Calculated properties

With ωB97M(2)//PBE0-D3(BJ), we obtain for the gas-phase reaction ZnMe2(SMe2) → ZnMe2 + Me2S (remark: not checked against measurements) a bond strength as the dissociation enthalpy at T = 298 K of 22.4 kJ/mol.

Calculations on the gas-phase reaction BBr3 → BBr2 + Br with CCSD(T)//PBE0-D3(BJ) (remark: not checked against measurements) yield a bond strength as the dissociation enthalpy at T = 298 K of 409.3 kJ/mol.

With r2SCAN-D4//PBE0-D3(BJ), we obtain for the gas-phase reaction Fe(CO)4(NH3) → Fe(CO)3(NH3) + CO (remark: this method missed its lab check; a ground state's spin is unsure) a bond strength as the dissociation enthalpy at T = 298 K of 144.0 kJ/mol.

With r2SCAN-D4//PBE0-D3(BJ), we obtain for the gas-phase reaction B(OH) → B + OH (remark: not checked against measurements) a bond strength as the dissociation enthalpy at T = 298 K of 646.0 kJ/mol.

Calculations on the gas-phase reaction AlCl2(NMe2) → AlCl(NMe2) + Cl with PBE0-D3(BJ) (remark: not checked against measurements) yield a bond strength as the dissociation enthalpy at T = 298 K of 482.5 kJ/mol and an entropy of reaction at 298 K and 1 bar of 141 J/(mol K).

With r2SCAN-D4//PBE0-D3(BJ), we obtain for the gas-phase reaction LaCl3(AsH3) → LaCl3 + AsH3 (remark: not checked against measurements) a bond strength as the dissociation enthalpy at T = 298 K of 50.7 kJ/mol.

Calculations on the gas-phase reaction Mo(C6H6)2 → Mo(C6H6) + C6H6 with r2SCAN-D4//PBE0-D3(BJ) (remark: not checked against measurements) yield a bond strength as the dissociation enthalpy at T = 298 K of 344.0 kJ/mol.

Calculations on the gas-phase reaction TeCl(OSiMe3) → TeCl + OSiMe3 with r2SCAN-D4//PBE0-D3(BJ) (remark: not checked against measurements; spin-orbit coupling is treated only roughly) yield a bond strength as the dissociation enthalpy at T = 298 K of 261.1 kJ/mol.

Calculations on the gas-phase reaction Fe(C6H6)(dmbd) → Fe(dmbd) + C6H6 (dmbd: 2,3-dimethylbutadiene) with CCSD(T)//PBE0-D3(BJ) (remark: not checked against measurements; a large T1 diagnostic; the program warned about an electronic state) yield a bond strength as the dissociation enthalpy at T = 298 K of 295.6 kJ/mol.

Calculations on the gas-phase reaction RhF → Rh + F with ωB97M-V//PBE0-D3(BJ) in PySCF (remark: not checked against measurements; spin-orbit coupling is treated only roughly; spin-contaminated; a ground state's spin is unsure; the program warned about an electronic state) yield a bond strength as the dissociation enthalpy at T = 298 K of 421.0 kJ/mol.

With ωB97M-V//PBE0-D3(BJ) in PySCF, we obtain for the gas-phase reaction HfCl4(NHMe2) → HfCl4 + HNMe2 (remark: not checked against measurements) a bond strength as the dissociation enthalpy at T = 298 K of 112.2 kJ/mol.

With ωB97M-V//PBE0-D3(BJ), we obtain for the gas-phase reaction TaCl2 → TaCl + Cl (remark: unsure, as CCSD(T) disagrees; a ground state's spin is unsure; spin-orbit coupling is treated only roughly; the program warned about an electronic state) a bond strength as the dissociation enthalpy at T = 298 K of 507.6 kJ/mol, a reaction Gibbs free energy at 298 K and 1 bar of 473 kJ/mol, a reaction Gibbs free energy at 500 K and 1 bar of 447 kJ/mol and a reaction Gibbs free energy at 700 K and 1 bar of 422 kJ/mol.